crystal, space group, case, functional, remark, result
monoclinic HfO₄Zr, "Pc, No. 7", "Ag at the Hf position, polar orthorhombic phase, Hf and Zr in alternate (001) planes, charge -3, atom: Hf with 7 O at 1.95 to 2.27 Å, 3.7 Å from the defect", r2SCAN meta-GGA, -, net Bader charge on Hf in the ground state 2.61 e; shift in the QTAIM atomic charge of Hf from its value in the defect-free crystal -0.05 e
solution reaction HBr + Ti(OH)₃(NHTi(OH)₃) → Ti(OH)₃(NH₂) + TiBr(OH)₃ (solvent: water), -, "undissociated solutes at 1 mol L⁻¹ in pure water, no explicit solvent molecules", LC-ωPBE-D3(BJ)/SMD//B3LYP-D4, checked against only a few measurements, change in Gibbs energy on reaction at 25 °C -108.4 kJ/mol